In2SSb (space group #123) was studied in PET-OMAD-S (machine-learned potential), where its lowest optical phonon at the zone centre (negative if imaginary) equals -53.79 cm⁻¹.

HfMo3C2N2 (space group P3m1) was studied in MACE-MPA-0 (machine-learned potential), where its lowest optical phonon at the zone centre (negative if imaginary) equals 53.60 cm⁻¹.